Simulation summary

When Ga(tBu)3 adsorbed on bare Cu(111) (coverage 0.67 per nm², intact) is calculated with r²SCAN+rVV10 (remark: this method missed its lab check), the adsorbate binding energy Eb (more negative = stronger binding) is -1.12 eV.
When SiMe(OMe)3 adsorbed on hydroxylated α-Al2O3(0001), with 15.3 bridging OH per nm² (coverage 0.73 per nm², intact) is calculated with ωB97M-V//r²SCAN+rVV10 (remark: not checked against measurements), the adsorbate binding energy Eb (more negative = stronger binding) is -0.90 eV.
When adsorbed AlHF2 on Al/Ni-terminated NiAl(110) is calculated with r²SCAN+rVV10//rev-vdW-DF2 (remark: the same calculation in rev-vdW-DF2 missed its lab check), the adsorption energy ΔE_ads (exothermic negative) is -2.33 eV and the formation energy w.r.t. Al(s) + HF(g) + H2(g) is -4.50 eV.
We ran rev-vdW-DF2//r²SCAN+rVV10 on MeOH adsorbed on chlorinated rutile TiO2(110), with 2.6 terminal Cl and 2.6 bridging Cl per nm² (coverage 0.87 per nm², intact) (remark: not checked against measurements; depends on the slab's thickness) and found that its adsorbate binding energy Eb (more negative = stronger binding) is -1.31 eV.
When CO adsorbed on bare amorphous InGaZnO4 (coverage 0.86 per nm², intact) is calculated with HSE06-D3//r²SCAN+rVV10 (remark: not checked against measurements; one small patch, and a learned potential made the glass; a bond of the surface opens), the adsorbate binding energy Eb (more negative = stronger binding) is -1.15 eV.
We ran HSE06-D3//r²SCAN+rVV10 on F/rutile-GeO2(110) (clean surface) (coverage 0.93 per nm²) (remark: not checked against measurements; the program warned about an electronic state; a self-trapped state could be lower; the gap nearly closes, so it's sensitive to the cell and method; depends on the slab's thickness) and found that its adsorbate binding energy Eb (more negative = stronger binding) is -1.44 eV and its adsorption energy relative to ½ F2 is -0.67 eV.
When Cr(CO)6 on clean Si(100)-p(2×2) with buckled dimers (coverage 0.85 per nm², intact) is calculated with ωB97M-V//r²SCAN+rVV10 (remark: the same calculation in r2SCAN+rVV10 missed its lab check), the adsorbate binding energy Eb (more negative = stronger binding) is -0.70 eV.
We ran optB88-vdW//rev-vdW-DF2 on BI3 adsorbed on Mo(111) (remark: the same calculation in rev-vdW-DF2 missed its lab check) and found that its adsorption energy ΔE_ads (exothermic negative) is -2.45 eV and its ΔEf (vs. HI(g), BH3(g), H2(g)) is -4.15 eV.
We ran HSE06-D3//r²SCAN+rVV10 on SiH4 adsorbate on hydroxylated monoclinic ZrO2(-111) with surface densities of 2.3 nm⁻² terminal OH, 2.3 nm⁻² bridging OH and 2.3 nm⁻² H2O (coverage 0.75 per nm², intact) (remark: not checked against measurements) and found that its adsorbate binding energy Eb (more negative = stronger binding) is -0.46 eV.
When the CH3Cl/W(110) adsorption system is calculated with optB88-vdW//rev-vdW-DF2 (remark: the same calculation in rev-vdW-DF2 missed its lab check), the adsorption energy ΔE_ads (exothermic negative) is -0.67 eV and the ΔEf (vs. CH4(g), HCl(g), H2(g)) is 0.15 eV.
We ran rev-vdW-DF2 on cyclo[C(CHCH2)CHCHCHCHCH] adsorbed on Ru(10-11) (remark: this method missed its lab check) and found that its adsorption energy ΔE_ads (exothermic negative) is -4.04 eV and its E_f (vs. CH4(g), H2(g)) is 4.86 eV.
We ran rev-vdW-DF2//r²SCAN+rVV10 on HfCp(NMe2)3 adsorbed on bare Ge(100), with buckled dimers (p(2×2)) (coverage 0.78 per nm², intact) (remark: the same calculation in r2SCAN+rVV10 missed its lab check; partly dissociated, with a bond stretched by over 18%) and found that its adsorbate binding energy Eb (more negative = stronger binding) is -1.40 eV.